Calculated properties

crystal, system, method, remark, result
non-crystalline Ta₂O₅ with 4.7 surface OH groups per square nanometer, "reaction O-H* + HfCl4 → O-HfCl3* + HCl at a full inhibitor layer of ethanol (bound by EtOH + OH* → C2H5O* + H2O; 4.7 per nm²), less one molecule per cell,, 1.27 nm² surface unit cell, gas-phase pressure of 10 Pa", transition-state theory on rev-vdW-DF2//r²SCAN+rVV10, not checked against measurements; one patch of a glass that a learned potential made; the slab has a lower form; with estimated vibrations, "log10 of the net rate per site in s⁻¹, ignoring competing reactions (150 °C) 4.2; log10 of the net rate per site in s⁻¹, ignoring competing reactions (250 °C) 4.1; log10 of the net rate per site in s⁻¹, ignoring competing reactions (350 °C) 4.1"
"loss of one F atom from adsorbed SiHF₃ to the surface, forming SiHF₂* and F*, on Si-terminated CoSi₂(111)", -, RPBE//rev-vdW-DF2, -, activation barrier from the adsorbed reactant 1.22 eV; energy of the transition state relative to the gas-phase reactant 1.30 eV
Si, "zinc substitutional, charge 0, spin 1, about C3v symmetry, nucleus: Si with 1 Zn at 2.34 Å and 3 Si at 2.34 Å, 2.34 Å from the atom with the most spin", DFT-HSE06, "the ground state is unsure; sensitive to the k-mesh; rough, as it's sensitive to the k-mesh; the isotropic part lacks core polarization", principal ²⁹Si hyperfine value (smallest in size) 10.4 MHz; principal ²⁹Si hyperfine value (middle in size) 10.4 MHz; principal ²⁹Si hyperfine value (largest in size) 12.5 MHz
bare tungsten(110), "tetrakis(dimethylamido)zirconium adsorbed, in-plane cell area 1.13 nm²", r²SCAN+rVV10, -, molecular adsorption energy (negative if bound) -4.17 eV
aqueous cleavage of the B-N bond of B(OH)2-NHBH2 (a cluster model of boron nitride) by water (helped by H3PO4), "3 additional explicit water molecules, 1 M etchant, associative mechanism", LC-ωPBE-D3(BJ)/SMD//B3LYP-D4, this method missed its lab check; the change with temperature is unreliable, "log10 of the Eyring rate per bond in s⁻¹ (80 °C, 1 mol/L of etchant) 0.3; log10 of the Eyring rate per bond in s⁻¹ (160 °C, 1 mol/L of etchant) 0.8"
"(2×2)-O/Ru(0001) (0.25 ML, hcp hollow)", "surface Ru atom (bonded to H, O and 9 Ru; 1.1 Å below the adsorbate-free surface's top heavy atom; one of 2 alike) beside reacted HI (split into I (on Ru) and H (on Ru)), surface coverage 0.99 nm⁻²", r²SCAN ΔSCF on r²SCAN+rVV10 geometries, "its lab check passed, but had no case like this; other products may be lower", "core-level Ru 3d5/2 binding energy (from the Fermi level, calibrated to one measured line) 280.08 eV; core-level Ru 3d5/2 binding-energy shift (relative to the substrate's own line) 0.09 eV; initial-state part of the Ru 3d5/2 shift (relative to the substrate's own line) 0.15 eV; final-state (screening) part of the Ru 3d5/2 shift (relative to the substrate's own line) -0.06 eV"
the reaction CHNH2* → CNH2* + H* on Si-terminated PtSi(011) (axes b < a < c), -, RPBE//rev-vdW-DF2, -, activation barrier from the adsorbed reactant 1.73 eV
glassy InGaZnO₄, "Ga atom (bonded to 4 O; 2.30 Å from the defect) at an O vacancy (charge +2; the missing O was bonded to 1 In, 2 Ga and 1 Zn; nearest metals Ga at 2.3 Å, In at 2.4 Å, Ga at 2.5 Å, Ga at 2.8 Å and Zn at 2.9 Å)", HSE06 on r²SCAN geometries, such values missed their lab check; a learned potential made the glass, quadrupole coupling C_Q of ⁷¹Ga 39.6 MHz